First-principles data

Task: estimate the r²SCAN+rVV10 result for polar orthorhombic HfO$_{2}$ with Si substituting for 6.25% of the cations (film constrained in plane to the (001) net of the polar phase, biaxially strained by +1%, own lowest-energy orientation, alloy modeled by one Hf$_{30}$Si$_{2}$O$_{64}$ SQS) (remark: not checked against measurements; the polar phase is strongly distorted).
Answer: energy difference from the polar Pca2_1 film, E − E$_{film}$(Pca2_1) -4.0 meV per formula unit

Task: estimate the DD-PBE0 on HSE06 geometries result for Co on Si's site in diamond cubic Si (Fd-3m) (charge -1, spin 1, about Cs symmetry, nucleus: Si with 4 Si at 2.34 to 2.36 Å, 5.93 Å from the atom with the most spin) (remark: the isotropic part lacks core polarization).
Answer: ²⁹Si isotropic hyperfine coupling constant -9.64 MHz and anisotropic ²⁹Si hyperfine constant b (A∥ = a + 2b) -1.25 MHz